Computed values

formula  space group  theory  remark  electron effective mass m* [m0]
SbNO  Cc  GLLB-SC  -  0.56
Rb$_2$Sn$_3$Te$_5$  C2/m  hybrid DFT (HSE06)  -  0.25
AlPSSe$_3$  P1  TASK  -  0.80
Cd5S2Se2Te  P1  DFT (r2SCAN)  doubtful: the gap is so narrow that the bands may be inverted  0.35
Rb2SrSn2Se4  C2/m  DFT (PBEsol)  -  0.29
InScAl2N4  I-4m2  SCAN  -  0.53
CsRbK$_2$Ca$_4$As$_4$  I4mm  DFT (r2SCAN)  -  0.26
carbonyl sulfide  R3m  r2SCAN+D3(BJ)  -  1.65